With r2SCAN meta-GGA, we obtain for a MgTi₃N₄(010) slab [Cmmm] (MgTiN₂ termination above Ti₂N₂ and, on the other side, Ti₂N₂ termination above MgTiN₂) a surface energy averaged over both terminations of 1.37 J/m² and a tensile surface stress averaged over both faces and all in-plane directions of 3.6 N/m.

Calculations on a Tb₂Co₂I(0001) slab [P6₃/mmc] (I termination above Tb and, on the other side, Tb termination above Co) with r2SCAN meta-GGA yield a surface energy averaged over both terminations of 0.47 J/m² and a tensile surface stress averaged over both faces and all in-plane directions of 0.3 N/m.

Calculations on an ordered BaZr₀.₁₂₅Ti₀.₈₇₅O₃(100) slab [I4mm] (ZrTi₇O₁₆ termination above Ba₈O₈ and, on the other side, Ba₈O₈ termination above ZrTi₇O₁₆) with r2SCAN meta-GGA yield a surface energy averaged over both terminations of 1.12 J/m², an E_SS − E_V (filled surface states) of 0.85 eV and a tensile surface stress averaged over both faces and all in-plane directions of 1.9 N/m.

With r²SCAN+rVV10, we obtain for a BaHf₄S₈(011̄2) slab [R3̄m] (2 S termination above BaHf₂ and, on the other side, 2 S termination above 2 Hf) a surface energy averaged over both terminations of 0.65 J/m² and a tensile surface stress averaged over both faces and all in-plane directions of 0.5 N/m.

With r²SCAN+rVV10, we obtain for an ordered AgInTe₁.₅S₀.₅(001) slab [C2] (Te termination above In and, on the other side, Ag termination above Te) a surface energy averaged over both terminations of 0.43 J/m² and a tensile surface stress averaged over both faces and all in-plane directions of 0.2 N/m.

Calculations on a P₂Te₂O₉(001) slab [Cc] (half a plane of Te termination above O and, on the other side, half a plane of Te termination above 2 O) with r2SCAN meta-GGA yield a surface energy averaged over both terminations of 0.87 J/m² and a tensile surface stress averaged over both faces and all in-plane directions of -0.2 N/m.

Calculations on an ordered Mg₀.₅Cd₀.₅SnP₂(101) slab [I4̄] (half a plane of P termination above Cd, P and Sn and, on the other side, half a plane of P termination above Mg) with r²SCAN+rVV10 yield a surface energy averaged over both terminations of 0.92 J/m², an offset of the empty surface band minimum below the bulk CBM of 0.63 eV and a tensile surface stress averaged over both faces and all in-plane directions of 2.0 N/m.

Calculations on a Ba₅Bi₂P(001) slab [C2/c] (half a plane of Ba termination above Ba and BaBi) with r²SCAN+rVV10 yield a surface energy averaged over both terminations of 0.54 J/m² and a tensile surface stress averaged over both faces and all in-plane directions of 0.3 N/m.

With r2SCAN meta-GGA, we obtain for an ordered ScPt₂Ga₀.₅Al₀.₅(101̄1) slab [P3̄m1] (Al termination above Sc and, on the other side, Sc termination above Pt) a surface energy averaged over both terminations of 1.66 J/m² and a tensile surface stress averaged over both faces and all in-plane directions of 0.4 N/m.

With r2SCAN meta-GGA, we obtain for a BaFeNiAs₂(103) slab [I4̄m2] (Fe termination above As and, on the other side, Ni termination above As) a surface energy averaged over both terminations of 0.69 J/m² and a tensile surface stress averaged over both faces and all in-plane directions of 0.3 N/m.

With r2SCAN meta-GGA, we obtain for a Cu₃AsSe₃S(201̄) slab [Cm] (AsSe₂ termination above Cu and, on the other side, Cu₂SeS termination above Cu) a surface energy averaged over both terminations of 0.31 J/m² and a tensile surface stress averaged over both faces and all in-plane directions of 0.5 N/m.

With r2SCAN meta-GGA, we obtain for a SrIrO₄(001) slab [Pbcm] (O termination above IrO and, on the other side, SrO termination above O) a surface energy averaged over both terminations of 0.95 J/m² and a tensile surface stress averaged over both faces and all in-plane directions of -0.1 N/m.

Calculations on the (100) surface of CuIn5S8 [F-43m] (ending in half a plane of Cu over 2 S) with r2SCAN meta-GGA yield a surface energy averaged over both terminations of 0.31 J/m² and a tensile surface stress averaged over both faces and all in-plane directions of 0.9 N/m.

Calculations on a Ba₂BiSb₂(110) slab [Immm] (Bi termination above Sb and, on the other side, Sb termination above 2 Ba) with r²SCAN+rVV10 yield a surface energy averaged over both terminations of 0.47 J/m² and a tensile surface stress averaged over both faces and all in-plane directions of 0.3 N/m.

With r2SCAN meta-GGA, we obtain for a LaMg₂(101̄1) slab [P6₃/mmc] (half a plane of Mg termination above Mg and, on the other side, half a plane of Mg termination above La) a surface energy averaged over both terminations of 0.88 J/m² and a tensile surface stress averaged over both faces and all in-plane directions of 0.6 N/m.

Calculations on a LuCoC₂(011) slab [Amm2] (half a plane of Lu termination above C and, on the other side, half a plane of Lu termination above Co) with r2SCAN meta-GGA yield a surface energy averaged over both terminations of 2.73 J/m² and a tensile surface stress averaged over both faces and all in-plane directions of -0.7 N/m.

Calculations on an ordered ZnSnSb₀.₅P₁.₅(001) slab [C2] (Sb termination above Zn and, on the other side, Zn termination above P) with r²SCAN+rVV10 yield a surface energy averaged over both terminations of 0.89 J/m² and a tensile surface stress averaged over both faces and all in-plane directions of 1.6 N/m.

Calculations on a Ti₃AlN(001) slab [Cmcm] (Ti termination above N and, on the other side, TiAl termination above Ti) with r2SCAN meta-GGA yield a surface energy averaged over both terminations of 2.12 J/m² and a tensile surface stress averaged over both faces and all in-plane directions of 2.8 N/m.

Calculations on a MgV₈O₂₀(001) slab [Pm] (O termination above O and, on the other side, O termination above O, O and V) with r²SCAN+rVV10 yield a surface energy averaged over both terminations of 0.24 J/m², a cleavage energy of 29.4 meV Å⁻² and a tensile surface stress averaged over both faces and all in-plane directions of 0.3 N/m.

Calculations on a ThRhSn(101̄0) slab [P6̄2m] (Sn termination above Rh and, on the other side, ThRhSn termination above Sn) with r2SCAN meta-GGA yield a surface energy averaged over both terminations of 1.31 J/m² and a tensile surface stress averaged over both faces and all in-plane directions of 1.5 N/m.

With r2SCAN meta-GGA, we obtain for a LaIrSi(111) slab [P2₁3] (Ir termination above 3 Si and, on the other side, La termination above Si) a surface energy averaged over both terminations of 1.52 J/m² and a tensile surface stress averaged over both faces and all in-plane directions of 1.0 N/m.

With r2SCAN meta-GGA, we obtain for a CuMn₃(PO₄)₄(011) slab [Pm] (O termination above O, P, 2 O and Cu and, on the other side, O termination above O, P, 2 O and Mn) a surface energy averaged over both terminations of 0.80 J/m² and a tensile surface stress averaged over both faces and all in-plane directions of -1.8 N/m.

With r²SCAN+U, we obtain for a Sr₃CoRuO₆(110) slab [C2/c] (Sr termination above O and, on the other side, O termination above Co) a surface energy averaged over both terminations of 1.18 J/m², an E_SS − E_V (filled surface states) of 0.17 eV and a tensile surface stress averaged over both faces and all in-plane directions of 0.4 N/m.

With r2SCAN meta-GGA, we obtain for a ZnSnAsP(101) slab [I2₁2₁2₁] (P termination above Zn and, on the other side, Zn termination above As) a surface energy averaged over both terminations of 0.89 J/m² and a tensile surface stress averaged over both faces and all in-plane directions of 0.8 N/m.

With r2SCAN meta-GGA, we obtain for a CaBiO₃(0001) slab [R3] (Bi termination above 3 O and, on the other side, Ca termination above 3 O) a surface energy averaged over both terminations of 0.95 J/m² and a tensile surface stress averaged over both faces and all in-plane directions of 0.5 N/m.

Calculations on a Pt₃AgZn₂(001) slab [P4/mmm] (Pt termination above Zn and, on the other side, Ag termination above Pt) with r2SCAN meta-GGA yield a surface energy averaged over both terminations of 1.44 J/m² and a tensile surface stress averaged over both faces and all in-plane directions of 2.0 N/m.

Calculations on a CaNiCoF₆(001) slab [P4₂nm] (2 F termination above Ni and, on the other side, 2 F termination above Co) with r²SCAN+U yield a surface energy averaged over both terminations of 0.85 J/m², an offset of the empty surface band minimum below the bulk CBM of 0.88 eV and a tensile surface stress averaged over both faces and all in-plane directions of -0.4 N/m.

With r2SCAN meta-GGA, we obtain for a Hf₆NiSb₂(112̄0) slab [P6̄2m] (2 Hf termination above NiSb₂ and, on the other side, Hf termination above 2 Hf) a surface energy averaged over both terminations of 1.77 J/m² and a tensile surface stress averaged over both faces and all in-plane directions of 0.7 N/m.

Calculations on a GdPdZn(101̄0) slab [P6̄2m] (Zn termination above Pd and, on the other side, GdPdZn termination above Zn) with r2SCAN meta-GGA yield a surface energy averaged over both terminations of 1.26 J/m² and a tensile surface stress averaged over both faces and all in-plane directions of 0.4 N/m.

With r²SCAN+rVV10, we obtain for an AgGaTeSe(101) slab [I2₁2₁2₁] (Te termination above Ga and, on the other side, Ag termination above Se) a surface energy averaged over both terminations of 0.46 J/m² and a tensile surface stress averaged over both faces and all in-plane directions of 0.1 N/m.

Calculations on a hexagonal FeGe(0001) slab (2 Ge termination above Fe₃Ge and, on the other side, Fe₃Ge termination above 2 Ge) with r2SCAN meta-GGA yield a surface energy averaged over both terminations of 1.13 J/m² and a tensile surface stress averaged over both faces and all in-plane directions of 2.4 N/m.

With r2SCAN meta-GGA, we obtain for a Mn₃RhSe₆(0001) slab [R3] (Mn termination above 3 Se and Mn and, on the other side, Mn termination above 3 Se and Rh) a surface energy averaged over both terminations of 0.20 J/m² and a tensile surface stress averaged over both faces and all in-plane directions of 0.5 N/m.